First-principles data

Within HSE06, Ir incorporated on the Sn sublattice (Ir_Sn) in rutile tin dioxide (most stable configuration of each charge state) (remark: the supercell may bias an open shell's anisotropy; not checked against measurements) is found to have a thermodynamic transition level ε(+1/0) relative to the valence band maximum at a hydrostatic volumetric strain of -1.5% of 1.758 eV, a thermodynamic transition level ε(+1/0) relative to the valence band maximum at a hydrostatic volumetric strain of +1.5% of 1.716 eV, a thermodynamic transition level ε(+1/0) relative to the valence band maximum under -2% biaxial strain in the (001) plane of 1.794 eV, a thermodynamic transition level ε(+1/0) relative to the valence band maximum under +2% biaxial strain in the (001) plane of 1.713 eV, a Fermi level above E_V at which the stable charge state changes between +1 and 0, at -1% strain under uniaxial stress along [100] of 1.742 eV and a Fermi level above E_V at which the stable charge state changes between +1 and 0, at +1% strain under uniaxial stress along [100] of 1.733 eV.
Be incorporated on the Si sublattice adjacent to As incorporated on the Si sublattice (Be_Si–As_Si) in 4H-silicon carbide (most stable configuration of each charge state) was studied in HSE06 (remark: its two charges lie on unlike sites or axes; not checked against measurements), where its thermodynamic transition level ε(0/-1) relative to the valence band maximum at a hydrostatic volumetric strain of -1.5% equals 0.768 eV, its thermodynamic transition level ε(0/-1) relative to the valence band maximum at a hydrostatic volumetric strain of +1.5% equals 0.795 eV, its thermodynamic transition level ε(0/-1) relative to the valence band maximum under -2% biaxial strain in the (001) plane equals 0.718 eV, its thermodynamic transition level ε(0/-1) relative to the valence band maximum under +2% biaxial strain in the (001) plane equals 0.719 eV, its defect level E(0/-1) − E_v in the most stable orientation, uniaxially stressed along [100] to -1% strain equals 0.727 eV and its defect level E(0/-1) − E_v in the most stable orientation, uniaxially stressed along [100] to +1% strain equals 0.760 eV.
Within HSE06, Zr incorporated on the Al sublattice adjacent to F incorporated on the O sublattice (Zr_Al–F_O) in alpha-alumina (most stable configuration of each charge state) (remark: the spin is unsure; the supercell may bias an open shell's anisotropy; not checked against measurements) is found to have a thermodynamic transition level ε(+1/0) relative to the valence band maximum at a hydrostatic volumetric strain of -1.5% of 6.594 eV, a thermodynamic transition level ε(+1/0) relative to the valence band maximum at a hydrostatic volumetric strain of +1.5% of 6.431 eV, a thermodynamic transition level ε(+1/0) relative to the valence band maximum under -2% biaxial strain in the (001) plane of 6.359 eV, a defect level E(+1/0) − E_v in the most stable orientation, uniaxially stressed along [100] to -1% strain of 6.462 eV and a defect level E(+1/0) − E_v in the most stable orientation, uniaxially stressed along [100] to +1% strain of 6.434 eV.
S on O's site next to a vacancy of Si in alpha-quartz SiO2 (space group P3221) (in its lowest form at each charge) was studied in HSE06 (remark: depends on the cell's size; not checked against measurements), where its thermodynamic transition level ε(+2/0) relative to the valence band maximum at a hydrostatic volumetric strain of -1.5% equals 3.895 eV, its thermodynamic transition level ε(+2/0) relative to the valence band maximum at a hydrostatic volumetric strain of +1.5% equals 3.934 eV, its thermodynamic transition level ε(+2/0) relative to the valence band maximum under -2% biaxial strain in the (001) plane equals 3.947 eV, its defect level E(+2/0) − E_v in the most stable orientation, uniaxially stressed along [100] to -1% strain equals 3.921 eV and its defect level E(+2/0) − E_v in the most stable orientation, uniaxially stressed along [100] to +1% strain equals 3.865 eV.